Calculated properties

[ωB97X-D3(BJ)] gaseous Rh(SiH3)(CO)4, name: tetracarbonyl(silyl)rhodium: Hirshfeld charge of the rhodium atom = 0.15 e, silyl Hirshfeld charge = -0.10 e, lowest Hirshfeld charge on any carbonyl ligand = -0.02 e, most positive Hirshfeld charge on a single CO ligand = 0.01 e
[ωB97X-D3(BJ)] gaseous RhClBr2⁻, quartet, anion of: dibromochlororhodium (remark: a ground state's spin is unsure): Hirshfeld charge of the rhodium atom = 0.32 e, Hirshfeld charge of the chlorine atom = -0.44 e, net charge on each Br atom from Hirshfeld population analysis = -0.44 e, Hirshfeld spin population on the Rh atom = 2.38, Hirshfeld spin population on the Cl atom = 0.20, Hirshfeld spin population on each Br atom = 0.21